Computed values

Q: What does DFT-LDA give for InGaAl4P6 (space group P3m1)?
A: The calculated widest gap near the Fermi level is 1.021 eV and the calculated gap between filled and empty levels is 1.021 eV.

Task: estimate the GGA-PBEsol result for ordered CaSnAs0.5P0.5 (space group P4mm).
Answer: formation energy -0.76 eV/atom

Q: What does GGA-PBEsol give for a (0001) surface slab of Mg3La (about 8 Å thick, with Sc for the outermost La)?
A: The mean distance to the nearest neighbour is 3.155 Å, the height between the outermost atoms is 5.192 Å and the distance from a replaced site to the nearest atom of the rest of the film is 3.052 Å.

Task: estimate the DFT-LDA result for the In_Mg defect in ordered Mg0.25Cd0.75S (space group P3m1) (1 in 4).
Answer: calculated widest gap near the Fermi level 0.904 eV and calculated gap between filled and empty levels 0.000 eV

Q: What does DD-r2SCANH give for the S_O defect (next to 2 La and 2 Sr) in SrLa2O4 (space group Cmcm) (1 in 16)?
A: The calculated widest gap near the Fermi level is 4.575 eV and the calculated gap between filled and empty levels is 4.575 eV.

Q: What does r²SCAN give for Nb2Cr3C2 (space group C2/m)?
A: The density is 7.909 g/cm³, the mean distance to the nearest neighbour is 2.167 Å, the lattice constant a is 8.686 Å, the lattice constant b is 3.000 Å, the lattice constant c is 6.494 Å and the β of the conventional cell is 114.8 °.

Task: estimate the LDA+U result for Ge substituting for Ga in TiGa2F8 (space group C2/m) (1 in 6).
Answer: net spin moment of the cell 1 μB and largest spin moment on one atom 0.893 μB

Q: What does rVV10 give for the neutral v_Te defect (site 4 of 6) in ordered MoS0.5Te1.5 (space group P3m1) (36-atom cell)?
A: The calculated gap between filled and empty levels is 0.000 eV.